Calculated properties

With PBEsol, we obtain for BeCuMgPd (P4/nmm) a volume per atom of 13 Å³/atom.